With r2SCAN+rVV10 with HSE06 band edges, we obtain for Sᵢ in InGaS₃ (Cmc2₁, no. 36) a (+/2+) double donor level above the valence band of 0.54 eV, a (+/2+) double donor level below the conduction band of 2.23 eV, a (0/+) donor level above the valence band of 1.01 eV, a (0/+) donor level below the conduction band of 1.76 eV, a (2−/0) transition level above the valence band of 2.50 eV and a (2−/0) transition level below the conduction band of 0.27 eV.